crystal; space group; method; remark; result
Pt2Y4O; P21/m; DFT-r2SCAN; -; "mean atoms-in-molecules (AIM) charge on Y 1.64 e; mean atoms-in-molecules (AIM) charge on Pt -2.55 e; mean atoms-in-molecules (AIM) charge on O -1.48 e"
Gd2MoO6; I41/acd; DFT-r2SCAN; -; "energy above the convex hull 9 meV atom⁻¹; cohesive energy (E_coh) 6.55 eV/atom; D_calc 7.00 g/cm^3"
DyRb3Cl6; P21/c; DFT-HSE06; 4f levels left out; calculated minimum direct band gap 6.86 eV
La4B4Br5; C2/m; DFT-HSE06; -; calculated electronic band gap 0.00 eV